Computed values

| compound | symmetry | system | functional | remark | result |
|---|---|---|---|---|---|
| ClK3O | No. 62 | (010) slab, top layer K, then O, from the bulk band edges | HSE | - | VBM depth below vacuum 3.0 eV |
| 4H-CSi | - | (S_C–Ti_Si) defect complex | HSE | shallow levels aren't counted | highest stable q 2 e; lower limit of the stable charge-state range 0 e |
| normal spinel Mg2O4Ti | - | V_Mg, defect formation energy minimized over growth conditions | r²SCAN with HSE06 band edges | - | energy of defect formation with the Fermi level at the gap centre 1.66 eV |
| YSc3(BO3)4 | R32 | (01-12) surface, ending in half a plane of O over YBO (out of YScB2O2), half a plane of O and O and, on the other side, ending in half a plane of O over ScBO (out of YScB2O2), half a plane of O and O | r²SCAN | - | mean E_surf 1.10 J m⁻²; filled surface-state level above E_v 0.64 eV; depth of empty surface states below the conduction band minimum 0.41 eV; average of the principal surface stresses (mean of both faces, tension positive) 0.7 N/m |